First-principles data

With DFT (PBEsol), we obtain for MnIr3Al2 (P4/mmm, #123) (remark: not the ground state) a crystallographic density Dx of 14.08 g/cm3, a mean distance to the closest neighbouring atom of 2.582 Å, a lattice parameter a of 2.998 Å, a lattice constant c of 8.996 Å and a mean first-shell distance at the Ir site of 2.733 Å.